Simulation summary

amorphous Ga-Zn oxide (Ga:Zn = 5:1), O atom (of a hydroxyl; neighbours Ga at 1.92 Å (which has 4 O), Ga at 1.95 Å (5 O); H at 0.993 Å; 0.99 Å from the defect) at interstitial H (charge +1; as a hydroxyl; nearest metals Ga at 2.3 Å, Ga at 2.4 Å, Ga at 2.7 Å, Ga at 2.9 Å and Ga at 3.0 Å) by LAK with a full core hole on r²SCAN geometries (remark: such values missed their lab check; a learned potential made the glass) -> defect-induced shift of the same atom's O K-edge onset 1.82 eV, O K-edge NEXAFS centroid shift referenced to the same atom without the defect 1.06 eV